We ran r2SCAN + a Boltzmann size-effect model on CaPt5 in P6/mmm ((10-11) top surface, current in that plane and perpendicular to [-12-10], single crystal with fully diffuse surfaces) (remark: not checked against measurements; its bulk resistivity comes from a calculation that missed its lab check) and found that its resistivity of a 5 nm wide square wire at 295 K is 44.9 μΩ·cm, its resistivity of a 10 nm wide square wire at 295 K is 30.5 μΩ·cm and its resistivity of a 20 nm wide square wire at 295 K is 23.5 μΩ·cm.
When C14 CdCu2 (Fuchs–Sondheimer p = 0, no grain-boundary scattering, averaged over orientations) is calculated with r2SCAN with spin–orbit coupling + a Boltzmann size-effect model (remark: not checked against measurements; its bulk resistivity comes from a calculation that missed its lab check), the resistivity of a 5 nm wide square wire at 295 K is 26.3 μΩ·cm, the resistivity of a 10 nm wide square wire at 295 K is 16.7 μΩ·cm, the resistivity of a 20 nm wide square wire at 295 K is 11.8 μΩ·cm and the resistivity of a 50 nm wide square wire at 295 K is 8.83 μΩ·cm.
When hexagonal ReB2 in P63/mmc ((0001) top surface, current along [11-20], single crystal with fully diffuse surfaces) is calculated with r2SCAN + a Boltzmann size-effect model (remark: not checked against measurements; its bulk resistivity comes from a calculation that missed its lab check), the resistivity of a 5 nm wide square wire at 295 K is 44.1 μΩ·cm, the resistivity of a 10 nm wide square wire at 295 K is 28.3 μΩ·cm and the resistivity of a 20 nm wide square wire at 295 K is 20.2 μΩ·cm.
We ran RPBE + a Boltzmann size-effect model on Re2C in P63/mmc (averaged over orientations, single crystal with fully diffuse surfaces) (remark: not checked against measurements; its bulk resistivity comes from a calculation that missed its lab check) and found that its resistivity of a 5 nm wide square wire at 295 K is 35.9 μΩ·cm, its resistivity of a 10 nm wide square wire at 295 K is 22.5 μΩ·cm, its resistivity of a 20 nm wide square wire at 295 K is 15.7 μΩ·cm and its resistivity of a 50 nm wide square wire at 295 K is 11.8 μΩ·cm.
When tetragonal pentamolybdenum trisilicide in I4/mcm (Fuchs–Sondheimer p = 0, no grain-boundary scattering, averaged over orientations) is calculated with r2SCAN + a Boltzmann size-effect model (remark: not checked against measurements; its bulk resistivity comes from a calculation that missed its lab check), the resistivity of a 5 nm wide square wire at 295 K is 73.7 μΩ·cm, the resistivity of a 10 nm wide square wire at 295 K is 57.4 μΩ·cm, the resistivity of a 20 nm wide square wire at 295 K is 49.5 μΩ·cm and the resistivity of a 50 nm wide square wire at 295 K is 45.2 μΩ·cm.
When Ag2CaGe2 in I4/mmm (Fuchs–Sondheimer p = 0, no grain-boundary scattering, averaged over orientations) is calculated with PBEsol + a Boltzmann size-effect model (remark: not checked against measurements; its bulk resistivity comes from a calculation that missed its lab check), the resistivity of a 5 nm wide square wire at 295 K is 42.5 μΩ·cm, the resistivity of a 10 nm wide square wire at 295 K is 26.7 μΩ·cm, the resistivity of a 20 nm wide square wire at 295 K is 18.7 μΩ·cm and the resistivity of a 50 nm wide square wire at 295 K is 14.0 μΩ·cm.
When hafnium lead carbide MAX phase ((11-20) single crystal, in-plane transport perpendicular to [1-100], fully diffuse surface scattering (p = 0)) is calculated with r2SCAN + a Boltzmann size-effect model (remark: not checked against measurements; its bulk resistivity comes from a calculation that missed its lab check), the resistivity of a 5 nm wide square wire at 295 K is 129 μΩ·cm, the resistivity of a 10 nm wide square wire at 295 K is 91.0 μΩ·cm and the resistivity of a 20 nm wide square wire at 295 K is 71.2 μΩ·cm.
When FeB-type hafnium monosilicide in Pnma ((001) single crystal, transport along [010], fully diffuse surface scattering (p = 0)) is calculated with r2SCAN + a Boltzmann size-effect model (remark: not checked against measurements; its bulk resistivity comes from a calculation that missed its lab check), the resistivity of a 5 nm wide square wire at 295 K is 70.4 μΩ·cm, the resistivity of a 10 nm wide square wire at 295 K is 44.1 μΩ·cm and the resistivity of a 20 nm wide square wire at 295 K is 30.4 μΩ·cm.
When 2H AlCu3 martensite (orientation-averaged, single crystal, fully diffuse surfaces, a < b) is calculated with PBEsol + a Boltzmann size-effect model (remark: not checked against measurements; its bulk resistivity comes from a calculation that missed its lab check), the resistivity of a 5 nm wide square wire at 295 K is 19.7 μΩ·cm, the resistivity of a 10 nm wide square wire at 295 K is 12.3 μΩ·cm, the resistivity of a 20 nm wide square wire at 295 K is 8.39 μΩ·cm and the resistivity of a 50 nm wide square wire at 295 K is 6.03 μΩ·cm.
We ran r2SCAN + a Boltzmann size-effect model on Ru2Si in Pnma ((111) top surface, current in that plane and perpendicular to [1-10], single crystal with fully diffuse surfaces) (remark: not checked against measurements; its bulk resistivity comes from a calculation that missed its lab check) and found that its resistivity of a 5 nm wide square wire at 295 K is 74.1 μΩ·cm, its resistivity of a 10 nm wide square wire at 295 K is 59.1 μΩ·cm and its resistivity of a 20 nm wide square wire at 295 K is 51.8 μΩ·cm.
When B20 CoSi in P213 ((111) top surface, current along [10-1], single crystal with fully diffuse surfaces) is calculated with r2SCAN + a Boltzmann size-effect model (remark: not checked against measurements; its bulk resistivity comes from a calculation that missed its lab check; leaves out conduction by topological surface states), the resistivity of a 5 nm wide square wire at 295 K is 366 μΩ·cm, the resistivity of a 10 nm wide square wire at 295 K is 230 μΩ·cm and the resistivity of a 20 nm wide square wire at 295 K is 156 μΩ·cm.
When InPd in Pm-3m ((001) single crystal, in-plane transport perpendicular to [100], fully diffuse surface scattering (p = 0)) is calculated with r2SCAN + a Boltzmann size-effect model (remark: not checked against measurements; its bulk resistivity comes from a calculation that missed its lab check), the resistivity of a 5 nm wide square wire at 295 K is 29.5 μΩ·cm, the resistivity of a 10 nm wide square wire at 295 K is 20.1 μΩ·cm and the resistivity of a 20 nm wide square wire at 295 K is 15.2 μΩ·cm.